[DFT (r2SCAN)] SiC3O8 (C2): longitudinal acoustic velocity (polycrystalline average) = 8.577 km/s, aggregate shear-wave velocity V_S = 5.613 km/s, θ_D^el = 892.6 K
[DFT (r2SCAN)] Ti2NiPd2 (Cm) (remark: doubtful: it relaxed to a cell whose proportions differ from the given one's by over 8%): longitudinal acoustic velocity (polycrystalline average) = 5.196 km/s, aggregate shear-wave velocity V_S = 2.256 km/s, θ_D^el = 311.7 K
[DFT (PBEsol)] ordered Sc2Se2.5S0.5 (Pm): longitudinal acoustic velocity (polycrystalline average) = 4.199 km/s, aggregate shear-wave velocity V_S = 2.384 km/s, θ_D^el = 276.4 K
[GAM] SrYScTe4 (P2/m): longitudinal acoustic velocity (polycrystalline average) = 3.360 km/s, aggregate shear-wave velocity V_S = 1.950 km/s, θ_D^el = 191.7 K